First-principles data

crystal	system	theory	remark	result
hydroxylated (101) face of α-cristobalite SiO2 with 4.9 OH nm⁻² present as single silanols	band of the antisymmetric C-H stretch of CH3 bonded to Si (4 modes per cell) at the reacting site after the step O-H* + SiMe2(NMe2)2 → O-SiMe2(NMe2)* + HNMe2, A_cell = 1.6 nm²	PBEsol	the product may have lower forms	d_avg of the bonds involved in the stretching mode 1.103 Å
bare Si(100), with buckled dimers (p(2×2))	band of the Si-Si stretch of Si bonded to three C and Si (mixed with the motion of the slab's own bonds; one mode per cell) at the reacting site after the step SiMe3Cl → SiMe3* + Cl*, 1.2 nm² cell	r²SCAN+rVV10	the product may have lower forms	d_avg of the bonds involved in the stretching mode 2.351 Å; axial component of the bond's Cartesian interatomic force constant 8.3 eV/Å²; relative contribution of the named vibration to the band 50 %